(CH3)2NNH2* dissociation to CH3N(CH2)NH2* + H* on CO/Rh(111) with 9.9 CO species/nm², A = 1.01 nm² | RPBE//rev-vdW-DF2 (remark: the layer rearranges into a higher form than its reference, and a lower one may exist; the reactant is unbound in this method, so this means little) | activation energy (E_a) relative to the adsorbed reactant state: 0.75 eV